First-principles data

[DD-r2SCAN + one-dimensional multiphonon theory with HSE06 coupling] beta-Si3N4, C substitutional on Si neighboring a C substitutional on Si, total magnetization (μB): 1 for q = -1, 0 for q = -2, metastable minimum for q = -1 (remark: one charge is never the lowest (negative U); from an extrapolated curve; such values missed their lab check badly, and real capture can be far faster): σp(T = 300 K) for direct multiphonon capture of a hole at a defect of charge -2 = 4.9e-15 cm²